According to r2SCAN molecular dynamics, the recoil ejection of Cl from the surface of chlorine-modified monoclinic ZrO2(-111) (formerly bare, O substituted by 2 Cl, 0.8 per nm²) (6.208 eV primary knock-on atom Cl, 0.16 Å deeper than the outermost atom, 2 Cl–Zr bonds to the slab, directed along the normal toward vacuum, 1.33 nm² cell, 0 K, one simulation) has a normal kinetic energy of the Cl atom at 9.18 fs of 5.59 eV, a normal kinetic energy of the Cl atom at 19.38 fs of 4.52 eV, a normal kinetic energy of the Cl atom at 28.8 fs of 3.71 eV, a normal kinetic energy of the Cl atom at 41.38 fs of 2.93 eV, a normal kinetic energy of the Cl atom at 55.44 fs of 2.35 eV and a normal kinetic energy of the Cl atom at 68.3 fs of 1.99 eV.